crystal & case & theory & remark & result \\
\hline
gas-phase reaction ZrCl3(NHEt) → ZrCl3(NH2) + C2H4 & - & PBE0-D3(BJ) & - & imaginary frequency of the transition state (absolute value) 1813 cm⁻¹; R$_{TS}$(C-H) for bond breaking 1.305 Å; R$_{TS}$(N-C) for bond breaking 2.198 Å; r‡(N···H), forming 1.496 Å \\
amorphous silicon oxyfluoride (SiOF) whose F atomic fraction is 7% (represented by Si$_{36}$F$_8$O$_{68}$) & reaction Si-F + HF → Si-F + HF of one molecule with one Si-F bond, one representative 1.59 Å bond, attacked Si coordinated by 1 F and 3 O, leaving F by 1 Si & PBE0-D3(BJ) on r²SCAN+rVV10 geometries & not checked against measurements; the glass is a bond-switching model & encounter complex energy relative to the infinitely separated molecule and glass -0.41 eV \\